Computed values

Within GGA-PBEsol, NbCoAl (space group Cmcm) is found to have a net spin moment of 0.00 μB per atom.

Within the RPA on formation and cohesion (on r²SCAN's orbitals), Ti3PtN (space group R-3c, #167) is found to have a RPA atomization energy per atom of 6.07 eV/atom.

Within r²SCAN, the (010) surface plane of brownmillerite-type Sr2In2O5 is found to have a γ_surf of 1.13 J/m².

ScTi4N5 (space group C2/m, #12) was studied in the RPA on the bulk modulus (on r²SCAN's orbitals), where its B_0 (RPA) equals 278 GPa.